According to PBEsol, 2H-silicon carbide in P6_3mc, no. 186 (initially wurtzite) has an energy relative to the R3m phase of 2.38 meV/atom.